Computed values

Calculations on one niobium atom on free-standing monolayer 1H-WSe₂ with oxygen in place of one selenium of the upper face with rev-vdW-DF2 on r2SCAN+rVV10 geometries (remark: not checked against measurements; the highest hop lies on one face, not in the crossing; assumes that the spin changes freely; at its deepest site the atom has taken the place of one W, which it pushed off; a lower state that displaces an atom of the sheet isn't counted) yield a permeation barrier across the sheet, referenced to the lowest-energy site of 1.72 eV.